Calculated properties

an O vacancy in amorphous In-Ge oxide (In:Ge = 5:1), mean over sites
functional: HSE06 + transition-state theory with r2SCAN prefactors
remark: a learned potential made the glass; not checked against measurements; leaves out hops that are too fast for the theory, which lowers the mean
log10 of the vacancy hop rate (s⁻¹), lowest-barrier hop, charge state +2, 100 °C: 4.1
log10 of the vacancy hop rate (s⁻¹), lowest-barrier hop, charge state +2, 250 °C: 6.6
log10 of the vacancy hop rate (s⁻¹), lowest-barrier hop, charge state +2, 400 °C: 8.0